IrNi5Zn4 (space group P4/mmm), (101) surface, 10.4 Å film
functional: LDA
remark: doubtful: it includes the strain energy of another functional's geometry
surface energy: 2.96 J/m2

Pd8InAl2 (space group C2/m), (100) surface, 12.9 Å film
functional: PET-OMat-S (machine-learned potential)
surface energy: 1.51 J/m2

GePdY2 (space group No. 38), (010)-oriented surface, 5.8 Å thick
functional: PBEsol
surface energy: 1.49 J/m2

Mg2PtSn (space group No. 194), (11-20)-oriented surface, 11.5 Å thick
functional: LDA
remark: doubtful: it includes the strain energy of another functional's geometry
surface energy: 1.01 J/m2

In2F3 (space group C2/m), (010) surface, 4.3 Å film
functional: AM05
surface energy: 0.26 J/m2

AuInZr (space group No. 186), (11-20)-oriented surface, 9.1 Å thick
functional: r2SCAN
surface energy: 1.62 J/m2

LiN2U (space group No. 141), (001)-oriented surface, 8.3 Å thick
functional: PET-OMat-S (machine-learned potential)
surface energy: 0.75 J/m2

CsTiSeS2 (space group P-1), (100) surface, 16.1 Å film
functional: HSE06
surface energy: 0.24 J/m2

Co6Fe5Ga (space group No. 71), (001)-oriented surface, 11.9 Å thick
functional: PBEsol
surface energy: 2.81 J/m2

CaIn4MgNi2 (space group No. 38), (010)-oriented surface, 4.2 Å thick
functional: PBEsol
surface energy: 1.02 J/m2

BaWO4 (barium tungsten oxide) (space group No. 11), (001)-oriented surface, 14.6 Å thick
functional: HSE06
surface energy: 0.37 J/m2

Al2GaN2P (space group No. 156), (11-20)-oriented surface, 10.0 Å thick
functional: BEEF-vdW
remark: doubtful: it includes the strain energy of another functional's geometry
surface energy: 0.65 J/m2

Au3GeSb (space group No. 2), (010)-oriented surface, 12.4 Å thick
functional: MACE-MPA-0 (machine-learned potential)
remark: doubtful
surface energy: 0.26 J/m2

CoIn8 (space group No. 189), (10-10)-oriented surface, 20.2 Å thick
functional: r2SCAN
surface energy: 0.50 J/m2

CaAg2ZnF8 (space group C2/m), (010) surface, 6.9 Å film
functional: PBEsol
surface energy: 0.38 J/m2

MgNi2Zr (space group No. 38), (010)-oriented surface, 5.0 Å thick
functional: r2SCAN
surface energy: 1.76 J/m2

AlSe2Y3 (space group No. 71), (001)-oriented surface, 6.3 Å thick
functional: PBEsol
surface energy: 1.19 J/m2

Co2PtRh (space group No. 119), (100)-oriented surface, 7.4 Å thick
functional: optB88-vdW
remark: doubtful: it includes the strain energy of another functional's geometry
surface energy: 2.51 J/m2

Sr3Zn3Ga (space group P-1), (010) surface, 11.1 Å film
functional: r2SCAN
remark: doubtful: it includes the strain energy of another functional's geometry
surface energy: 0.41 J/m2

HfO8SiTi2 (space group No. 44), (010)-oriented surface, 9.7 Å thick
functional: r2SCAN
surface energy: 1.05 J/m2

In2Ir (space group No. 225), (110)-oriented surface, 8.9 Å thick
functional: r2SCAN
surface energy: 1.08 J/m2

TiNi3Al4 (space group I4/mmm), (100) surface, 3.9 Å film
functional: PBEsol
surface energy: 1.86 J/m2

Ca3InN3 (space group Cmcm), (001) surface, 12.5 Å film
functional: PBEsol
surface energy: 0.65 J/m2

LaYRhCu (space group F-43m), (110) surface, 4.9 Å film
functional: PBEsol
surface energy: 0.83 J/m2